Simulation summary

Compound; Symmetry; Case; Method; HSE06-calculated ionization energy (IE) [eV]; Hybrid-functional (HSE06) electron affinity at the most stable facet [eV]
MnMo2Te4; C2/m; (20-1) surface; HSE06, as a correction to r2SCAN+rVV10; 4.86; 4.00